Simulation summary

Hf4S2Se5Te in P3m1, neutral S vacancy (site 1 of 2), 48-atom cell, from the pure elements / r²SCAN (remark: doubtful: it includes the strain energy of another functional's geometry) / ΔE_f 4.69 eV
hexagonal GaInS2 in P63mc, 2D form, 1 layer / r2SCAN+D3(BJ) / CBM effective mass 0.23 m₀
2H-aluminum monophosphide (11-20), 11.6 Å film / PET-OMAD-S+D3(BJ) (machine-learned potential) / surface formation energy 1.22 J/m2
HfZr3O8 in I-42m, neutral Hf interstitial, 24-atom cell / AK13 / median of the optical transition energies 1.981 eV
FeCoNiGa in I-4m2 / GGA-PBEsol / cell parameter a 3.696 Å / cell length c 6.580 Å
trigonal W3V2CN4 in P3m1, neutral vacancy on the tungsten sublattice (v_W) (site 3 of 3), 40-atom cell, from the pure elements / r²SCAN / ΔE_f -1.70 eV
monoclinic SnTiHf2S8 in C2/m, 2D form, 1 layer / r²SCAN / CBM effective mass 0.43 m₀
NiScMg, (001)-oriented slab, about 8 Å thick (on the ordered crystal's own axes), with Zn for the outermost Mg / r²SCAN / density of states N(E) averaged over approximately E_F ± 0.2 eV 0.824 states/eV per atom
TiSi4C5 in Cm, neutral Si vacancy (site 4 of 4), 30-atom cell, from the pure elements / r²SCAN / ΔE_f 7.85 eV
trigonal ZrHfSbAs in P-3m1, substitutional phosphorus impurity at the arsenic site (P_As) (next to 6 Zr), 1 in 8 / r²SCAN / cell parameter a 3.910 Å / cell length c 13.24 Å / average distance from the dopant site to its 6 nearest neighbors 2.583 Å / per-atom volume change ΔV/V_0 -0.572 %
MgTiRh4Zn2 in P4/mmm, Al substituting for Zn (site 1 of 2), 1 in 8 / r2SCAN+SOC / substitutional energy -1.75 eV
chalcopyrite AgGaSe2 in I-42d, Co substituting for Ag, 1 in 8 / HSE06 (remark: doubtful: it includes the strain energy of another functional's geometry) / substitutional energy 0.32 eV
Ba2LaAu in P4mm, Ga substituting for Au, 1 in 8 / GGA-PBEsol / substitutional energy 0.50 eV
LiScTe2 in Pnnm / HSE06 / cell parameter a 6.811 Å / b lattice parameter 7.196 Å / cell length c 4.140 Å / theoretical density 5.026 g/cm^3 / mean nearest-neighbour distance 2.907 Å / avg. distance from Sc to its 6 NNs 2.928 Å
tetragonal Al2Ga2InP5 (100) in I-4m2, 3.9 Å film / LDA (remark: doubtful: it includes the strain energy of another functional's geometry) / surface formation energy 0.80 J/m2
SrAuCuSi2 in I-4m2, Ni substituting for Cu, 1 in 5 / LDA (remark: doubtful: it includes the strain energy of another functional's geometry) / substitutional energy -0.32 eV